Calculations on tetrakis(dimethylamido)hafnium adsorbed on a full inhibitor layer of acetic acid (bound by AcOH + OH* → C2H3O2* + H2O; 4.5 per nm²) on hydroxylated monoclinic ZrO2(-111), with 4.5 bridging OH per nm² (1.33 nm² cell) with ωB97M-V//r2SCAN+rVV10 (remark: not checked against measurements) yield a molecular adsorption energy, E(surface + molecule) − E(surface) − E(molecule) of -1.07 eV.

Calculations on the reaction Ru(EtCp)2 → C14H17Ru* + H* (by C-H scission; Ru(EtCp)2 = bis(ethylcyclopentadienyl)ruthenium) at a full inhibitor layer of (dimethylamino)trimethylsilane (bound by SiMe3(NMe2) → SiC5H14N* + ½ H2; 2.2 per nm²), less one molecule per cell, on pristine Ru(10-10) (0.92 nm² of surface per supercell) with r2SCAN+rVV10 (remark: r2SCAN+rVV10's magnetism here may be an artefact) yield a partial charge of the reacting Ru atom at the transition state from Bader analysis of 0.10 e, a partial charge of the reacting C atom at the transition state from Bader analysis of -0.23 e and a partial charge of the reacting H atom at the transition state from Bader analysis of -0.01 e.

With transition-state theory on rev-vdW-DF2//r2SCAN+rVV10, we obtain for MoCl5 adsorbed on a full inhibitor layer of (dimethylamino)trimethylsilane (bound by SiMe3(NMe2) → SiC3H9* + C2H6N*; 1.2 per nm²), less one molecule per cell, on W(110), with half a layer of O in threefold hollows (2×1) (1.70 nm² cell) (remark: not checked against measurements; with estimated vibrations) an Arrhenius desorption activation energy of the intact molecule at 400 °C of 2.96 eV, a log10 k_des (k_des in s⁻¹) for desorption of the intact molecule at 250 °C of -11.0, a log10 k_des (k_des in s⁻¹) for desorption of the intact molecule at 400 °C of -4.6 and a log10 k_des (k_des in s⁻¹) for desorption of the intact molecule at 550 °C of -0.5.

With r2SCAN+rVV10, we obtain for the reaction Ru(cymene)(chd·H)* + H2 → RuH(cymene)(chd·H)* + H* (with that H on an atom that held the fragment) on amorphous Ta2O5 with an OH density of 4.7 nm⁻² and an adsorbed O-Ru(cymene)(chd·H)* left by O-H* + Ru(cymene)(chd) (1.27 nm² of surface per supercell) (remark: a product has no bond to the surface, and might desorb; one patch of a glass that a learned potential made; other bonds change too; the slab has a lower form) an interatomic distance across the newly formed H–O bond in the relaxed product of 0.98 Å and an interatomic distance across the newly formed Ru–H bond in the relaxed product of 1.61 Å.

With transition-state theory on optB88-vdW//r2SCAN+rVV10, we obtain for Mo(CO)6 adsorbed on a full inhibitor layer of pivalic acid (bound by tBuCOOH → C5H9O2* + ½ H2; 3.9 per nm²), less one molecule per cell, on clean (100)-oriented TiN surface (1.78 nm² supercell, gas pressure 10 Pa) (remark: not checked against measurements; its electronic state is in doubt; with estimated vibrations) a log10 of the equilibrium fractional coverage by the intact molecule at 250 °C, ignoring reactions of -8.1.

With transition-state theory on optB88-vdW//r2SCAN+rVV10, we obtain for the reaction Ru(cymene)(chd·H)* + H2 → RuH(cymene)* + chd·H2 on Si(100)-(2×1), with one H on each dimer atom, carrying the product of Si-H* + Ru(cymene)(chd) → Si-Ru(cymene)(chd·H)* (1.18 nm² supercell, gas pressure 10 Pa) (remark: not checked against measurements; a lower path may exist; the precursor's own reaction is doubtful; the saddle may be that of another motion) a log10 of net reaction events per site per second at 150 °C, disregarding competing reactions of -5.9, a log10 of net reaction events per site per second at 250 °C, disregarding competing reactions of -3.8, a log10 of net reaction events per site per second at 350 °C, disregarding competing reactions of -2.3 and a log10 of net reaction events per site per second at 450 °C, disregarding competing reactions of -1.2.

With transition-state theory on HSE06-D3(BJ)//r2SCAN+rVV10, we obtain for the reaction C10H23Si* + H2 → C10H24Si + H* at a full inhibitor layer of (dimethylamino)dimethyl(octyl)silane (bound by SiMe2(nOct)(NMe2) + H* → SiC10H23* + C2H7N; 2.8 per nm²) on amorphous SiO2 with 4.1 OH per nm² (1.45 nm² cell, gas at 10 Pa) (remark: r2SCAN+rVV10 missed its lab check on layers' densities and losses; crowded by its periodic images; one patch of a glass that a learned potential made; the reference surface relaxed to a lower form; the slab has a lower form) an activation energy of the reaction from the adsorbed state, from the local Arrhenius slope at 250 °C of 2.41 eV, a log10 of the first-order rate constant for reaction of the adsorbed species, in s⁻¹, at 250 °C of -12.3, a log10 kr (reverse reaction, kr in s⁻¹) at 250 °C of -2.8 and a lg of the reactive collision probability at the surface at 250 °C of -26.5.

Calculations on the reaction Ru(EtCp)(NC4H4) → C11H12NRu* + H* (by C-H scission; Ru(EtCp)(NC4H4) = (ethylcyclopentadienyl)(pyrrolyl)ruthenium) at a full inhibitor layer of butanethiol (bound by BuSH → C4H9S* + ½ H2; 6.1 per nm²), less one molecule per cell, on bare Cu(111) (1.48 nm² cell) with rev-vdW-DF2//r2SCAN+rVV10 (remark: not checked against measurements) yield a transition-state energy relative to the separated reactants of 2.67 eV, an energy barrier with respect to the adsorbed state of 3.20 eV, a TS energy on the inhibited surface relative to that on the uninhibited surface, each at its best site of 2.15 eV and a reaction energy before product desorption, relative to the separated reactants of 2.13 eV.